Calculated properties

1. Ta3TeI4Cl3 (P3m1): r2SCAN+rVV10 formation energy -0.9 eV per atom
2. Y2Ir3Ge (R-3m): r²SCAN formation energy -0.9 eV per atom
3. Ca2AlNbO6 (I4/m): r²SCAN formation energy -3.3 eV per atom
4. Cs3LaP2S8 (P2_1): r2SCAN+rVV10 formation energy -1.3 eV per atom
5. La2Co2Cu (Immm): r²SCAN formation energy 0.0 eV per atom
6. tau-Sc2Ni21B6: r²SCAN formation energy -0.4 eV per atom
7. Cs2AlBS4 (Fddd): r2SCAN+rVV10 formation energy -1.3 eV per atom
8. HfCrAl6 (P4/mmm): r²SCAN formation energy -0.3 eV per atom
9. MgIn2CrF6 (I4/mmm): r2SCAN+U formation energy -2.6 eV per atom
10. Mg2ZnInGa (P2_1/m): r²SCAN formation energy -0.1 eV per atom
11. CsCu2IBrCl (P21/m): r2SCAN+rVV10 formation energy -1.0 eV per atom
12. TiIrAu (Cmcm): r²SCAN formation energy -0.6 eV per atom
13. ordered Na0.5Li0.5InI2 (P2/m): r2SCAN+rVV10 formation energy -0.9 eV per atom
14. SrZrWO6 (P-31c): r²SCAN formation energy -3.1 eV per atom
15. Se (C222_1): r2SCAN+rVV10 formation energy 0.0 eV per atom; vs expt.: Se (amorphous): formation enthalpy = 5 kJ/mol (relative to trigonal Se)
16. LiAgCu2Br4 (I-42m): r2SCAN+rVV10 formation energy -0.7 eV per atom